Calculated properties

| crystal | case | functional | remark | result |
|---|---|---|---|---|
| elemental silicon | (Pt_Si + H_i) complex, charge 0, spin 1/2, about Cs symmetry, nucleus: Si with 4 Si at 2.35 to 2.36 Å, 5.94 Å from the atom with the most spin, mean of 2 alike | DD-PBE0 on HSE06 geometries | the isotropic part lacks core polarization | isotropic ²⁹Si hyperfine coupling a -19.9 MHz; axial ²⁹Si hyperfine coupling b (A∥ = a + 2b) -4.35 MHz |
| wurtzite GaN doped with Si (12.5% of cation sites), charge-compensated by cation vacancies (4.17% of cation sites) | stress-free, single Ga40Si6N48 special quasirandom structure, collective polarization reversal through the hexagonal-BN-like intermediate | r²SCAN+rVV10 | this method missed its lab check; real films switch at far lower fields | intrinsic coercive field from the path's steepest slope (forward) 39.7 MV/cm; intrinsic coercive field from the path's steepest slope (backward) 38.6 MV/cm |
| [HfF5(H2O)2]- in aqueous media | pentagonal dipyramidal, spin singlet | ωB97M-V/SMD//B3LYP-D4 with no outer waters | - | HOMO energy -11.881 eV; LUMO energy (may be a diffuse state) 0.815 eV; continuum solvation energy -321.4 kJ/mol; dipole moment (about the center of mass) 5.59 D |
| AlH2(Me-amd)* → AlH2* + Me-amd* over Rh(111) | Me-amd: N,N'-dimethylacetamidinate | optB88-vdW//rev-vdW-DF2 | the same calculation in rev-vdW-DF2 missed its lab check | energy of the transition state relative to the gas-phase reactant -2.91 eV |